Calculated properties

chalcopyrite BCuSe2 (space group I-42d)
functional: DFT-PBEsol
harmonic mean of the directional hole effective masses: 0.338 m₀

Ga2GeIn2O8 (space group C2/m), -2% (001) biaxial strain
functional: PBEsol+D3
harmonic mean of the directional hole effective masses: 3.728 m₀

Ge2O3Zn (space group P21/m)
functional: HLE16
harmonic mean of the directional hole effective masses: 1.201 m₀

strontium aluminate (space group Ama2)
functional: DFT-r2SCAN
remark: doubtful
harmonic mean of the directional hole effective masses: 1.929 m₀

AlGa6PSb6 (space group Imm2), -2% (001) biaxial strain
functional: r2SCAN+rVV10
harmonic mean of the directional hole effective masses: 0.179 m₀
strain energy: 7.016 meV/atom
average in-plane stress (tensile positive): -2.128 GPa

Al3Ga3S6Se2Te (space group Cm), +3% (001) biaxial strain
functional: TASK
harmonic mean of the directional hole effective masses: 0.938 m₀

double perovskite La2LiO6Ta, at 12 GPa
functional: DFT-PBEsol
remark: doubtful
harmonic mean of the directional hole effective masses: 1.287 m₀

tetragonal BiOBr (space group P4/nmm), -4.5% biaxial strain in the (001) plane, other dimensions held
functional: mTASK
harmonic mean of the directional hole effective masses: 0.970 m₀
median of the energy distribution of optical transitions: 7.543 eV

C5H5ClIN (space group P21/m)
functional: rVV10
remark: doubtful
harmonic mean of the directional hole effective masses: 2.909 m₀

C16H4Br4N4 (space group P-1), +3.6% (100) biaxial strain
functional: vdW-DF2
harmonic mean of the directional hole effective masses: 2.381 m₀

AlIn5P6 (space group Pm)
functional: GLLB-SC
harmonic mean of the directional hole effective masses: 0.230 m₀

B-tantala (space group C2/c)
functional: WC
harmonic mean of the directional hole effective masses: 3.785 m₀